According to r2SCAN+rVV10, rubidium actinium scandium telluride (Rb₃Ac₂ScTe₆) (C2/m) has an average net Bader charge per Rb atom of 0.78 e, an average net Bader charge per Sc atom of 1.75 e, an average net Bader charge per Ac atom of 1.91 e and an average net Bader charge per Te atom of -1.32 e.

According to r2SCAN+rVV10, cesium lead aluminum telluride (CsPbAlTe₃) (Cmcm) has a Cs 5p orbital occupancy per atom of 6.0, a band center ε_5p − E_VBM of occupied Cs states of -8.83 eV, a Pb 6s orbital occupancy per atom of 2.0, a band center ε_6s − E_VBM of occupied Pb states of -7.23 eV, a Pb 6p orbital occupancy per atom of 1.8 and an Al 3p orbital occupancy per atom of 1.8.

According to r2SCAN, intermetallic LaRh₄Sn₆ (I4̄2m) has an interband imaginary permittivity ε″ at 3 eV of 17 and an interband imaginary permittivity ε″ at 5 eV of 10.

At the r2SCAN+U level, sodium neptunium fluoride (Na₂NpF₆) (P321) shows a calculated smallest direct band-gap energy E_g,dir of 2.47 eV and a calculated band gap in the presence of spin-orbit coupling of 2.40 eV.

According to r2SCAN, intermetallic V₃Ni (Pm3̄n) has a volume dependence of the magnetic moment, ∂ln m/∂ln V of 7.33 and an incompressibility K of 202 GPa.

According to r2SCAN, scandium zinc silicide (Sc₆Zn₂₃Si) (Fm3̄m) has an average net Bader charge per Sc atom of 1.51 e, an average net Bader charge per Zn atom of -0.31 e and an average net Bader charge per Si atom of -1.94 e.

At the r2SCAN level, silver cobalt selenide (AgCoSe₂) (R3m) shows an average net Bader charge per Ag atom of 0.33 e, an average net Bader charge per Co atom of 0.62 e and an average net Bader charge per Se atom of -0.47 e.

According to r2SCAN, strontium rhodium silicide (Sr₂Rh₅Si₄) (Fmmm) has a real part of the relative permittivity at 633 nm of 0.09 and an imaginary relative permittivity (2nk) at 633 nm of 11.

According to r2SCAN, intermetallic MnIr₂Ga₄ (R3̄m) has a L* value of 76, a CIELAB a* of 5, a colour coordinate b* of 10 and a C* value in CIELAB color space of 11.

At the r2SCAN+rVV10 level, rubidium barium vanadium selenide (RbBaVSe₄) (P2₁/m) shows an electric field gradient V_zz at Rb of -1.35 ×10²¹ V/m², an EFG asymmetry parameter η at the Rb site of 0.80, a magnitude of the Rb quadrupole coupling constant of 4.34 MHz, a highest Rb NQR frequency of 2.39 MHz, an electric field gradient V_zz at Ba of 5.90 ×10²¹ V/m² and an EFG asymmetry parameter η at the Ba site of 0.99.

At the r2SCAN level, intermetallic Sc₃Zn (Immm) shows an interband imaginary permittivity ε″ at 0.5 eV of 65, an interband imaginary permittivity ε″ at 0.75 eV of 38, an interband imaginary permittivity ε″ at 1 eV of 30, an interband imaginary permittivity ε″ at 1.25 eV of 19, an interband imaginary permittivity ε″ at 1.5 eV of 17 and an interband imaginary permittivity ε″ at 2 eV of 16.

At the r2SCAN level, yttrium chromium selenide (Y₃CrSe₆) (Pnnm) shows a formation energy per atom of -1.83 eV per atom.

According to HSE06, VTeI (P2₁/m) has a calculated band gap E_g of 1.00 eV.

At the r2SCAN level, YMg11Pt (C2/m) shows an average net Bader charge per Y atom of 1.37 e, an average net Bader charge per Mg atom of 0.85 e and an average net Bader charge per Pt atom of -6.64 e.

At the r2SCAN+rVV10 level, C₃H₇NS (P2₁2₁2₁) shows a shear modulus of 4.3 GPa, a tensile modulus of 11.3 GPa, a Poisson's ratio σ of 0.33, a calculated density of 1.29 g cm⁻³, an incompressibility K of 10.8 GPa and a universal elastic anisotropy (A_U) of 3.7.

According to r2SCAN, intermetallic Mg₂Au₂Bi (P4/mbm) has a width of the hyperbolic region of 0.00 eV and an average interband contribution to Im(ε) in the 800–2500 nm range of 34.